First-principles data

GGA-PBEsol run on PtCo2Fe5 (No. 119) (remark: doubtful: the cells may differ in a second way, such as a distortion that only some of them made, so their differences needn't come from the stated change) finished: N(E) within ~0.2 eV of EF = 0.906 states/eV per atom, spin polarization P close to the Fermi level = -54.69 %, highest spin magnetic moment among all atomic sites = 2.698 μB
BEEF-vdW run on TiHfSe4 (No. 12) finished: N(E) within ~0.2 eV of EF = 0.173 states/eV per atom
r²SCAN run on PtW3 (No. 223), +1% biaxial strain in the (001) plane finished: N(E) within ~0.2 eV of EF = 0.888 states/eV per atom, strain energy per atom = 6.486 meV atom⁻¹, average in-plane stress (tensile positive) = 6.505 GPa
GGA-PBEsol run on Ir3PuB2 (No. 191), +0.8% biaxial strain in the (0001) plane finished: N(E) within ~0.2 eV of EF = 1.042 states/eV per atom, spin polarization P close to the Fermi level = 89.85 %, highest spin magnetic moment among all atomic sites = 4.805 μB, strain energy per atom = 2.301 meV atom⁻¹, average in-plane stress (tensile positive) = 3.481 GPa